First-principles data

Within MEAM (force field), L12 FePd3 (+4.5% biaxial strain parallel to (110)) is found to have a strain energy of 40.51 meV/atom and a ⟨σ_∥⟩ (tension positive) of 9.708 GPa.
TiAl5 (space group Amm2) was studied in WC, where its volume per atom equals 16 Å3/atom.
Within r2SCAN+D3(BJ), InAlP2 (space group P-4m2) (at 0.5 GPa) is found to have a volume per atom of 23 Å3/atom.
Within HSE03, Ti4AgAl5 (space group P4/mmm, no. 123) is found to have a volume per atom of 16 Å3/atom.
Cs2AuAs (space group Cmcm, no. 63) (+1.5% biaxial (001) strain at constant perpendicular cell length) was studied in DD-RSH-CAM, where its theoretical energy band gap equals 1.9 eV.
Within mBJ, MgPb3S3Se (space group R3m, no. 160) is found to have an average electron effective mass of 0.34 m_e.
Within r2SCANh, HgZn2CdSSe3 (space group Cm, no. 8) (+1.5% biaxial strain parallel to (001)) is found to have a theoretical smallest valence-to-conduction band gap at the same k-point of 1.320 eV.
Within BEEF-vdW, LaSnO (space group P4/nmm, no. 129) (remark: doubtful) is found to have an electronic density of states near the Fermi level (within about 0.4 eV) of 0.332 states/eV per atom.